{"compound": "Zn2VAsO7", "space_group": "Cm", "system": "Br substituting for O (site 3 of 5), 1 in 21", "method": "GGA-PBEsol", "substitution energy [eV]": 3.02}
{"compound": "monoclinic In4Ga3P6As", "space_group": "Cm", "system": "selenium-for-phosphorus substitution (SeP) (site 5 of 6), substitution level 1/12", "method": "r²SCAN", "remark": "doubtful", "substitution energy [eV]": 0.46}
{"compound": "orthorhombic intermetallic MnFe2Al", "space_group": "Immm", "system": "cadmium-for-aluminum substitution (CdAl), +0.75% (100) biaxial strain ({110} of the parent cubic lattice), 1 out of 8 replaced", "method": "MACE-MPA-0+D3(BJ) (machine-learned potential)", "substitution energy [eV]": 3.06}
{"compound": "WMo2C3", "space_group": "P-6m2", "system": "Cr substituting for W, 1 in 4", "method": "DFT-LDA", "substitution energy [eV]": 0.67}
{"compound": "TiMoS2Te2", "space_group": "P3m1", "system": "P substituting for S (next to 3 Mo), 1 in 8", "method": "rev-vdW-DF2", "substitution energy [eV]": 1.32}
{"compound": "trigonal magnesium zinc oxide (MgZn5O6)", "space_group": "P3m1", "system": "nitrogen-for-oxygen substitution (NO) (site 1 of 6), substitution level 1/24", "method": "MACE-MPA-0 (machine-learned potential)", "substitution energy [eV]": 5.34}
{"compound": "BiTe", "space_group": "P-3m1", "system": "I substituting for Te (site 3 of 3), 1 in 18", "method": "DFT-LDA", "remark": "doubtful: it includes the strain energy of another functional's geometry", "substitution energy [eV]": -0.13}
{"compound": "orthorhombic strontium gold arsenide (SrAuAs)", "space_group": "Cmcm", "system": "tin-for-arsenic substitution (SnAs), +3% biaxial strain in the (10-10) plane (indexed on the ordered cell), 1 in 8", "method": "r2SCAN+D3(BJ)", "remark": "doubtful: it includes the strain energy of another functional's geometry", "substitution energy [eV]": 0.72}
{"compound": "monoclinic ordered Ge0.4Si0.6", "space_group": "Cm", "system": "magnesium-for-silicon substitution (MgSi) (next to 1 Ge and 3 Si), substitution level 1/18", "method": "LAK", "remark": "doubtful: it includes the strain energy of another functional's geometry", "substitution energy [eV]": 2.27}
{"compound": "TiReSi", "space_group": "P31m", "system": "Mo substituting for Re, 1 in 9", "method": "r²SCAN", "substitution energy [eV]": 0.56}
{"compound": "triclinic Zr8CN7", "space_group": "P-1", "system": "sulfur-for-nitrogen substitution (SN) (site 2 of 4), substitution level 1/14", "method": "r²SCAN", "substitution energy [eV]": 2.00}
{"compound": "tetragonal B2SbAs", "space_group": "P-4m2", "system": "germanium-for-antimony substitution (GeSb), substitution level 1/8", "method": "PET-OMAD-S (machine-learned potential)", "substitution energy [eV]": -0.28}
{"compound": "MgSiO3", "space_group": "C2/m", "system": "Cl substituting for O (site 2 of 3), 1 in 18", "method": "SevenNet-0+D3(BJ) (machine-learned potential)", "substitution energy [eV]": 4.97}
{"compound": "cubic copper disulfide", "space_group": "Pa-3", "system": "chlorine-for-sulfur substitution (ClS), substitution level 1/16", "method": "GGA-PBE", "remark": "doubtful: it includes the strain energy of another functional's geometry", "substitution energy [eV]": 0.53}
{"compound": "rhombohedral gallium aluminum phosphide (Ga3Al4P7)", "space_group": "R3m", "system": "cadmium-for-gallium substitution (CdGa) (site 3 of 3), substitution level 1/9", "method": "r²SCAN", "substitution energy [eV]": 1.71}
{"compound": "monoclinic Ga6P5N", "space_group": "Cm", "system": "zinc-for-gallium substitution (ZnGa) (site 2 of 4), substitution level 1/18", "method": "GGA-PBEsol", "substitution energy [eV]": 0.61}